SrPuO₂Cl in No. 11 was studied in r2SCAN meta-GGA, where its nearest-neighbour Pu–O distance equals 2.14 Å, its nearest-neighbour Sr–O distance equals 2.41 Å and its nearest-neighbour Pu–Cl distance equals 3.02 Å.
La2Sb in P4/nmm was studied in r2SCAN+rVV10, where its first-neighbor distance r(La–La) equals 3.27 Å and its nearest-neighbour La–Sb distance equals 3.35 Å.
TiMnCo2Ir2Ga2 in P-4m2 was studied in r2SCAN meta-GGA, where its nearest-neighbour Co–Ga distance equals 2.56 Å, its nearest-neighbour Mn–Co distance equals 2.56 Å, its nearest-neighbour Ir–Ga distance equals 2.57 Å, its nearest-neighbour Mn–Ir distance equals 2.57 Å and its nearest-neighbour Ti–Ir distance equals 2.58 Å.
MgPt₃ in No. 221 was studied in r2SCAN meta-GGA, where its nearest-neighbour Mg–Pt distance equals 2.78 Å.
Within r2SCAN meta-GGA, YbPdP in No. 109 is found to have a nearest-neighbour Pd–P distance of 2.35 Å and a nearest-neighbour Yb–P distance of 3.04 Å.
Cs₂CaThTe₄ in No. 10 was studied in r2SCAN+rVV10, where its nearest-neighbour Th–Te distance equals 3.11 Å, its nearest-neighbour Ca–Te distance equals 3.21 Å and its nearest-neighbour Cs–Te distance equals 3.76 Å.
Within r2SCAN+rVV10, Fr2Mg3S4 in Ibam is found to have a nearest-neighbour Mg–S distance of 2.43 Å and a nearest-neighbour Fr–S distance of 3.64 Å.
Nb₆AuAl in No. 200 was studied in r2SCAN meta-GGA, where its first-neighbor distance r(Nb–Nb) equals 2.59 Å, its nearest-neighbour Nb–Al distance equals 2.91 Å and its nearest-neighbour Nb–Au distance equals 2.91 Å.
Within r2SCAN meta-GGA, SrPd₅Ge₃ in No. 63 is found to have a nearest-neighbour Pd–Ge distance of 2.39 Å and a nearest-neighbour Sr–Ge distance of 3.38 Å.
Pb₅SnSe₆ in No. 12 was studied in r2SCAN+rVV10, where its nearest-neighbour Sn–Se distance equals 3.02 Å and its nearest-neighbour Pb–Se distance equals 3.06 Å.
Nb₂IrPd in No. 123 was studied in r2SCAN meta-GGA, where its nearest-neighbour Nb–Ir distance equals 2.78 Å and its first-neighbor distance r(Pd–Pd) equals 2.83 Å.
Within r2SCAN meta-GGA, YMgPd₅Si₂ in No. 123 is found to have a first-neighbor distance r(Si–Si) of 2.29 Å, a nearest-neighbour Pd–Si distance of 2.37 Å, a nearest-neighbour Y–Pd distance of 2.90 Å and a nearest-neighbour Mg–Pd distance of 3.10 Å.
PbIn₂GaBr₅ in No. 36 was studied in r2SCAN+rVV10, where its nearest-neighbour Ga–Br distance equals 2.88 Å, its nearest-neighbour In–Br distance equals 2.93 Å and its nearest-neighbour Pb–Br distance equals 2.95 Å.
Within r2SCAN meta-GGA, Na₂Be₂Si₃O₉ in No. 62 is found to have a nearest-neighbour Be–O distance of 1.59 Å, a nearest-neighbour Si–O distance of 1.60 Å and a nearest-neighbour Na–O distance of 2.48 Å.
Ba6Zn5Ga in Cmmm was studied in r2SCAN meta-GGA, where its nearest-neighbour Ba–Zn distance equals 3.49 Å and its nearest-neighbour Ba–Ga distance equals 3.52 Å.
rhombohedral Ni₃C was studied in r2SCAN meta-GGA, where its nearest-neighbour Ni–C distance equals 1.87 Å.